Simulation summary

Within HSE06 ΔSCF on r2SCAN+rVV10 geometries, a surface Hf atom (bonded to 5 O, and to 2 F of the adsorbate; 0.8 Å below the adsorbate-free surface's top heavy atom) beside reacted WF6 (split into F5W (on Hf and O) and F (on Hf)) on bare monoclinic HfO2(-111) (coverage 0.76 per nm²) (remark: its lab check passed, but had no case like this; its calibration, in a metal, may not carry over; other products may be lower; less sure for a transition metal in a compound) is found to have an EB(Hf 4f7/2) (adsorbate-free surface E_vac = 0, calibrated to one experimental line) of 22.18 eV. Within r2SCAN ΔSCF on r2SCAN+rVV10 geometries, a Hf atom (in C7H12HfN; bonded to H, N and 5 C, and to O of the surface) of the adsorbed product of the step O-Hf(C5H5)(NMe2)2* + H2 → O-HfH(C5H5)(NMe2)* + HNMe2 (earlier: HfCp(NMe2)3 binds at O-H and loses NMe2 as HNMe2) on α-cristobalite SiO₂(101) slab with single (Q3) silanols at a coverage of 4.9 nm⁻² (surface coverage 0.61 nm⁻²) (remark: its lab check passed, but had no case like this; its calibration, in a metal, may not carry over; the product may have lower forms; less sure for a transition metal in a compound) is found to have an EB(Hf 4f7/2) (adsorbate-free surface E_vac = 0, calibrated to one experimental line) of 21.55 eV.